Task: estimate the r2SCAN+rVV10 with PBEsol's Born charges and ε∞ result for Zr-substituted rutile TiO2 (1 Zr_Ti per 8-f.u. cell) ((110) film at +2% biaxial strain, space group Cm, the ideal rutile cell's axes a ≤ b, single domain at 0 K and fixed strain) (remark: this method missed its lab check; functionals disagree on how polar it is; for one orientation of the dopants; the cell is polar, so this may be a frozen ferroelectric's response; its symmetry isn't settled; undoped rutile TiO2 comes out much too soft).
Answer: lowest principal static dielectric constant 109, middle principal value of the diagonalised static permittivity tensor 1260 and maximum principal static relative permittivity 4030

Task: estimate the harmonic transition-state theory on rev-vdW-DF2 result for HCOOH* dissociation into HCO* and OH* on Rh(211) (remark: this method missed its lab check on barriers).
Answer: log10 of the forward rate coefficient in s⁻¹ at 200 °C 5.3, log10 of the forward rate coefficient in s⁻¹ at 300 °C 6.4, log10 of the forward rate coefficient in s⁻¹ at 400 °C 7.3, log10 kb (s⁻¹ per site, unit coverages) at 300 °C 2.0 and log10 of the reactive uptake coefficient per gas-surface collision at T = 300 °C -1.3

Task: estimate the PBEsol ΔSCF on r2SCAN+rVV10 geometries result for a C atom (bonded to 3 H and O; one of 4 alike) of gaseous tetramethoxohafnium (Hf(OMe)4) (isolated molecule) (remark: its lab check passed, but lacked some of these elements).
Answer: C 1s BE (vs. E_vac, one-point calibration to experiment) 291.94 eV and XPS chemical shift of C 1s vs. C bonded to 4 H in CH4(g) 1.10 eV

Q: What does TASK on r2SCAN geometries give for Si3Ge (P-4m2) with P on 2.08% of the Ge sites (2.5×10²⁰ cm⁻³) (ordered alloy, periodic array of neutral dopants, at the undoped r2SCAN lattice, no spin-orbit coupling) (remark: not checked against measurements)?
A: The ratio of doped to pristine band group velocity at the Fermi level, with supercell folding corrected for is 0.99, the Bloch character of the unfolded band at the Fermi energy is 97 %, the contribution of phosphorus orbitals to the band on the Fermi surface (FS) is 2.4 % and the site-projected band weight at the Fermi surface (replaced atom, before doping) is 0.9 %.

Task: estimate the rev-vdW-DF2 result for atomic Ir adsorbed on Ir(111) precovered with 3.9 CO per nm² (1.03 nm² cell).
Answer: Bader charge on the adsorbate (net) -0.05 e, adsorption-induced work function shift Δφ -0.36 eV and highest harmonic vibrational frequency of the adsorbate 161 cm-1

Task: estimate the DFT-PBEsol result for wurtzite Al0.67Sc0.33N with P on 2.08% of the anion sites (stress-free, one quasi-random Al32Sc16PN47 cell) (remark: the same calculation in r2SCAN+rVV10 missed its lab check).
Answer: ε∞ perpendicular to c 5.53 and high-frequency dielectric constant parallel to the c axis 5.89

Q: What does PBE0-D3(BJ)//ωB97X-D3(BJ) give for the gas-phase dissociative electron attachment e⁻ + GaMe3(C2H4) → GaMe2(C2H4) + CH3⁻ (remark: not checked against measurements)?
A: The thermodynamic threshold energy at 0 K is 2.59 eV.

Q: What does LAK on r2SCAN geometries give for an O atom (bonded to 3 Ga and 1 Zn; 2.51 Å from the defect) at an O vacancy holding one H (charge -1; as H on metal; the missing O was bonded to 1 In, 1 Ga and 2 Zn; nearest metals Zn at 1.9 Å, Ga at 1.9 Å, In at 2.3 Å, Zn at 2.4 Å and Ga at 3.5 Å) in low-density non-crystalline InGaZnO4 (mass density 5.53 g/cm³) (remark: such values missed their lab check; a learned potential made the glass; it may ionize in a larger cell; metals trap two of the electrons, and in HSE06 such forms are almost never as stable as charge +1)?
A: The ¹⁷O NMR quadrupolar coupling parameter C_Q is 4.60 MHz.

Task: estimate the PBEsol on HSE06 geometries result for a substitutional boron impurity at the gallium site complexed with a gallium monovacancy in wurtzite gallium nitride (charge -1, spin 1, about C1 symmetry, nucleus: Ga with 4 N at 1.92 to 1.95 Å, 3.98 Å from the atom with the most spin) (remark: the isotropic part lacks core polarization).
Answer: isotropic hyperfine parameter a(⁶⁹Ga) -37.8 MHz and dipolar hyperfine coupling T(⁶⁹Ga) (A∥ = A_iso + 2T) 1.48 MHz

Q: What does hybrid DFT (HSE06) give for the arsenic interstitial in β-gallium oxide (in the most stable geometry along its diffusion pathway) (remark: a rival form or path lies close; not checked against measurements)?
A: The lowest eigenvalue of the elastic dipole tensor in charge state +3, with the Fermi level at the VBM (positive for lattice expansion) is 22.1 eV, the elastic dipole tensor, middle principal component, q = +3, EF at VBM, positive if the defect expands the lattice is 23.1 eV and the highest elastic dipole principal value for the defect with charge +3, Fermi level at the top of the valence band (expansion positive) is 27.0 eV.

Q: What does HSE06-D3(BJ)//r2SCAN+rVV10 give for the reaction SiCl3* + H* → SiCl2* + HCl(g) (elimination from an adsorbed fragment; the group's Cl leaves with the other site's H, and its Si atom bonds to that site) at two bonded surface atoms (Ge-SiCl3 and Ge-H) on otherwise H-terminated Si(110) (1.25 nm² surface cell) (remark: not checked against measurements)?
A: The ΔE_rxn (to separated products) is 2.38 eV, the reaction energy (to the adsorbed products, before desorption) is 2.17 eV and the desorption energy of the gaseous byproduct is 0.22 eV.

Q: What does rev-vdW-DF2 give for the Si-terminated NiSi2(111) slab with one Ni atom substituted for Si in its uppermost atomic plane (Ni moves off-site on relaxation) (remark: this method missed its lab check on pure metals)?
A: The ΔE_subst with ferromagnetic Ni(s) as source and Si(s) as sink is 0.66 eV and the E_seg (vs. equivalent site 4.6 Å deep, negative when this site is preferred) is 1.12 eV.

Q: What does scalar-relativistic r2SCAN give for a neutral Cr atom interacting with a neutral Sr atom in vacuum (putative electronic ground state)?
A: The HOMO level at 1.2 Å separation is -3.99 eV, the HOMO level at 1.3 Å separation is -3.56 eV, the HOMO level at 1.4 Å separation is -3.24 eV, the HOMO level at 1.5 Å separation is -3.00 eV, the HOMO level at 1.6 Å separation is -2.88 eV and the HOMO level at 1.8 Å separation is -2.97 eV.

Task: estimate the HSE06+rVV10 on r2SCAN+rVV10 geometries result for individual Co atom on a substrate-free, vacancy-free h-BN single layer (remark: not checked against measurements; assumes that the spin changes freely).
Answer: barrier to cross the sheet from its landing position 6.22 eV

Task: estimate the B2GP-PLYP-D3(BJ)//ωB97X-D3(BJ) result for the dipolar dissociation (DD) channel e⁻ + AlH(OH) → [OH]⁻ + [AlH]⁺ + e⁻ (gas phase) (remark: not checked against measurements).
Answer: thermodynamic threshold energy at 0 K 10.43 eV

Task: estimate the LC-ωPBE-D3(BJ)/SMD//B3LYP-D4 result for the solution-phase reaction SiHF2(SiH3) + H2O2 → H2O + SiF2(OH)(SiH3) (solvent: water) (in pure water, 1 M undissociated molecules, continuum solvation only) (remark: checked against only a few measurements).
Answer: free energy of reaction ΔGr (T = 25 °C) -455.2 kJ mol⁻¹